| crystal | symmetry | system | method | remark | result |
|---|---|---|---|---|---|
| monoclinic ordered Sn0.2Si0.8C | Cm | neutral missing C atom (v_C) (site 3 of 5), relative to the pure elements, supercell of 30 atoms | LAK | doubtful: it includes the strain energy of another functional's geometry | E_form 2.2 eV |
| triclinic La3Au8In3 | P-1 | neutral missing Au atom (v_Au) (5-fold site), relative to the pure elements, supercell of 28 atoms | DFT-r2SCAN | doubtful: it includes the strain energy of another functional's geometry | E_form 0.7 eV |
| monoclinic Pd5AuAl6 | P2/m | Ag substituting for Pd (Ag_Pd) (site 2 of 3), 1-in-20 replacement | DFT-r2SCAN | - | density of states N(E) averaged over approximately E_F ± 0.4 eV 0.263 states/eV per atom |
| orthorhombic ordered LaSe1.5S0.5 | Imm2 | - | DFT-HSE06 | - | volume per atom 29 A^3/atom |
| FrMnO6At | P312 | neutral Mn interstitial, 27-atom cell | BEEF-vdW | not the ground state | net spin magnetic moment per cell 12.07 μ_B; highest spin magnetic moment among all atomic sites 4.494 μ_B |
| Fe7InN2 | Fm-3m | - | DFT-HSE06 | - | volume per atom 12 A^3/atom |
| tetragonal Pt2AuCuPd4 | I4/mmm | - | PET-OMAD-S (machine-learned potential) | - | volume per atom 15 A^3/atom |
| HfNbCN | P3m1 | - | PET-MAD-S 1.6 (machine-learned potential) | without LO-TO splitting | highest optical phonon frequency at Γ 674 1/cm |